Computed values

We ran r²SCAN on Ga4Zr8CN3 (P-3m1, #164) and found that its d_NN(Zr–N) is 2.27 angstrom, its d_NN(Zr–C) is 2.29 angstrom and its d_NN(Zr–Ga) is 2.91 angstrom.
When Ga2In2Ag4Mg3 (P-3m1, #164) is calculated with r²SCAN, the 400–700 nm absorption cross section per volume of a sphere in water in the small-particle limit is 12 μm²/μm³ and the 700–1350 nm absorption cross section per volume of a sphere in water in the small-particle limit is 2.8 μm²/μm³.
When Ni2Se3 (R-3c, #167) is calculated with r²SCAN, the ρλ along the worst axis is 21.2 ×10⁻¹⁶ Ω m².
When TiMo5Al2 (P-4m2) is calculated with r²SCAN, the formation enthalpy is -0.28 eV/atom.